First-principles data

Calculations on Sc$_2$Ir$_5$Si$_3$ (Cmc2$_1$, #36) with r²SCAN yield a ρλ along the worst axis of 211 ×10⁻¹⁶ Ω m².

Calculations on C$_{13}$H$_{14}$O$_3$ (P$\bar{1}$, #2) with r²SCAN+rVV10 yield a computed minimum vertical gap between the valence and conduction bands of 3.17 eV.

With r²SCAN, we obtain for BaRuIrP$_2$ (I$\bar{4}$m2, #119) (remark: metallic, and in good metals electrons carry most of the heat) a bulk modulus divided by modulus of rigidity of 1.87, a longitudinal speed of sound of 4.70 km s⁻¹, a speed of sound (transverse waves) of 2.63 km s⁻¹, an average sound speed v$_{avg}$ of 2.92 km s⁻¹, a T$_{Debye}$ of 320 K and a minimal lattice thermal conductivity (k$_{min}$) of 0.75 W/m-K.

Calculations on ErSi$_2$ (P6/mmm, #191) with r²SCAN yield an unscreened Drude plasma frequency ħω_p of 7.24 eV, a smallest eigenvalue of the unscreened plasma frequency tensor of 5.62 eV, a first (lowest) plasmon energy of 16.25 eV, a quasi-static Q$_{LSPR}$ (−ε$_1$/ε$_2$) at 633 nm of 0.78, a total solar absorptance of an opaque surface of 30 % and a light transmittance τ$_v$ of a 10 nm layer of 19 %.

Calculations on Hf$_4$MnIr$_2$ (R$\bar{3}$m, #166) with r²SCAN yield a ρλ along the worst axis of 15.9 ×10⁻¹⁶ Ω m².

With r²SCAN shifted to the HSE06 gap, we obtain for CsRu(PO$_4$)$_2$ (R$\bar{3}$, #148) an ordinary refractive index at 589 nm of 2.52 and a refractive index n$_c$ at 589 nm of 2.27.

Calculations on Rb2U2Se5 (Cmce) with r²SCAN+rVV10 yield a minimum U–Se interatomic distance of 2.84 angstrom and a minimum Rb–Se interatomic distance of 3.40 angstrom.

With r²SCAN, we obtain for ZrTiAl (P63/mmc) an absorptive part of the interband relative permittivity at 3 eV of 18 and an absorptive part of the interband relative permittivity at 5 eV of 5.8.

With HSE, we obtain for ordered Mg$_{0.5}$Hg$_{0.5}$Te (R3m, #160) a computed minimum vertical gap between the valence and conduction bands of 1.03 eV, a computed band gap including spin-orbit coupling of 0.73 eV and a computed spin-orbit-corrected direct band-gap energy of 0.73 eV.

Calculations on Sc2V2O7 (C2/m) with r²SCAN+U shifted to the HSE06 gap yield a direct absorption onset at α = 10 μm⁻¹ of 1.57 eV and a η$_{max}$ of an ideal 0.5 μm thick solar cell (direct transitions only) of 22.8 %.

With r²SCAN+rVV10, we obtain for Cu(BF$_4$)$_2$ (C2/m, #12) an n-type DOS effective mass of 28 mₑ, a conduction-band effective DOS at room temperature of 3.7e+21 cm^-3, a valence-band density-of-states effective mass of 32 mₑ, an effective valence band density of states (300 K) of 4.5e+21 cm^-3 and a splitting between the top valence band and the next same-spin band of 0.64 eV.

Calculations on La6NSe3S2 (C2/m) with r²SCAN+rVV10 yield an electron occupation of the 4p subshell per selenium atom of 4.5, a centroid of the occupied Se 4p PDOS (E$_F$ = 0) of -4.08 eV, an electron occupation of the 3p subshell per sulfur atom of 4.4 and a centroid of the occupied S 3p PDOS (E$_F$ = 0) of -4.71 eV.